Calculated properties

r²SCAN on HSE06 geometries gives V_Ge–Sb_Ge in Ge (at the measured lattice, charge 0, spin 1/2, about Cs symmetry, nucleus: Ge with 4 Ge at 2.45 to 2.47 Å, 2.47 Å from the atom with the most spin) (remark: the isotropic part lacks core polarization) an isotropic ⁷³Ge hyperfine coupling a of -8.26 MHz and an axial ⁷³Ge hyperfine coupling b (A∥ = a + 2b) of -2.13 MHz. r²SCAN on HSE06 geometries predicts that Si_Ge–Al_Ge in α-quartz GeO2 (charge 0, spin 1/2, about C1 symmetry, nucleus: Ge with 4 O at 1.72 to 1.75 Å, 3.96 Å from the atom with the most spin) (remark: HSE06, which gave the structure, may spread the hole too far; the isotropic part lacks core polarization) has an isotropic ⁷³Ge hyperfine coupling a of 5.95 MHz and an axial ⁷³Ge hyperfine coupling b (A∥ = a + 2b) of -0.07 MHz. HSE predicts that interstitial Co in zinc-blende SiGe (space group F-43m) (an ordered alloy, charge +1, spin 1, about Td symmetry, nucleus: Ge with 4 Si at 2.40 Å, 4.86 Å from the atom with the most spin, mean of 4 alike) (remark: the isotropic part lacks core polarization) has an isotropic ⁷³Ge hyperfine coupling a of 1.25 MHz and an axial ⁷³Ge hyperfine coupling b (A∥ = a + 2b) of 0.05 MHz. HSE predicts that Ge_Si–C_Si in β-Si3N4 (charge -1, spin 1/2, about C1 symmetry, nucleus: Ge with 4 N at 1.81 to 1.88 Å, part of the defect, 3.02 Å from the atom with the most spin) (remark: the isotropic part lacks core polarization) has an isotropic ⁷³Ge hyperfine coupling a of -77.0 MHz and an axial ⁷³Ge hyperfine coupling b (A∥ = a + 2b) of -2.47 MHz.